Within ωB97X-D3(BJ), gaseous C2H2⁺ (doublet, cation of: acetylene) is found to have a Hirshfeld charge q(CH) per group of 0.50 e and a sum of Hirshfeld atomic spin populations within each CH group of 0.50.